Computed values

Calculations on a sheet of SnGeSb4Te8 with SCAN yield an E_vac − E_VBM of 4.7 eV.
With rev-vdW-DF2, we obtain for Zn3H4O5 (P-3m1) an average volume per atom of 9 Å³ per atom.